Calculated properties

When Be3N2 (P63/mmc) is measured, the formation enthalpy is -571.1 kJ/mol (hexagonal, 298.15 K).
Q: What does r2SCAN+rVV10 give for β-triberyllium dinitride?
A: The formation enthalpy is -1.23 eV/atom.

As measured, LaNbO4 (monoclinic, C2/c) has a density of 5.906 g/cm³ (powder, X-ray density, XRD unit cell).
Task: estimate the DFT-r2SCAN result for t-lanthanum orthoniobate.
Answer: crystal density 5.78 g/cm³, decomposition energy ΔEd (compound minus competing phases) -83 meV/atom and cohesive energy per atom 7.05 eV/atom

Task: estimate the DFT-r2SCAN result for Ni₁₂RaB₆ (space group No. 36).
Answer: formation enthalpy -0.28 eV/atom

Task: estimate the PBEsol result for Si: silicon with 1 Ga, 1 N and 2 H added, and 1 Si removed, structure 08e533.
Answer: E − E_start -0.26 eV